Calculated properties

Formula; Symmetry; Method; Result
C₈H₄ClNO₂; Pna2₁, orthorhombic; r2SCAN+rVV10; "nearest-neighbour H–N distance 1.03 angstrom; nearest-neighbour C–H distance 1.08 angstrom; nearest-neighbour C–O distance 1.21 angstrom; dNN(C–C) 1.38 angstrom; nearest-neighbour C–Cl distance 1.74 angstrom"
Na₃GdI₃Br₃; R3, rhombohedral; r2SCAN+rVV10; "valence-band hole effective mass within the ab plane 1.5 m0; hole eff. mass (c direction) 26 m0"
YRu₂Zn₂B; P4/mmm, tetragonal; DFT-r2SCAN; "reflectivity at 450 nm 45 %; reflectivity at 550 nm 48 %; reflectivity at 633 nm 45 %; reflectivity at 650 nm 43 %"
La4CuTe3; Cmmm; r2SCAN+rVV10; "nearest-neighbour La–Cu distance 3.05 angstrom; nearest-neighbour La–Te distance 3.19 angstrom"